Simulation summary

When ordered Hf0.25Zr0.75Se2 in #21 is calculated with DFT-HSE06, the theoretical VBM–CBM gap is 0.59 eV. When Ga2TeSe in R3m is calculated with revPBE+D3(BJ), the formation energy from the elements is -0.40 eV atom⁻¹. When Pt3Se4Te2 in P3m1 is calculated with PBE+D3(BJ), the volume is 21.0 Å³ per atom. We ran DFT-PBEsol on half-Heusler DyPtBi and found that its total magnetic moment per atom is 1.62 μB per atom. We ran DFT-PBEsol on substitutional Ge on the P site (Ge(P)) in xenotime-type ScPO4 (substitution level 1/6) (remark: doubtful: the moment doesn't fit the electron count, so bands are partly filled on this k-mesh) and found that its net spin magnetisation per cell is 0.766 μB and its largest local magnetic moment (spin contribution) is 0.067 μB. We ran DFT-PBEsol on a (100) film of Lu2Pd2In (about 8 Å thick (on the ordered crystal's own axes), with La for the outermost Lu) (remark: doubtful) and found that its DOS near E_F (about ±0.2 eV) is 0.691 states/eV per atom. When the (010) surface of FeB-type TiSi in #62 (slab thickness = 5.5 Å) is calculated with DFT-PBEsol (remark: doubtful: it includes the strain energy of another functional's geometry), the surface formation energy is 2.16 J/m^2. When the (010) surface of FeB-type YNi in Pnma (8.2 Å film) is calculated with DFT-PBE, the DOS near E_F (about ±0.2 eV) is 0.754 states/eV per atom.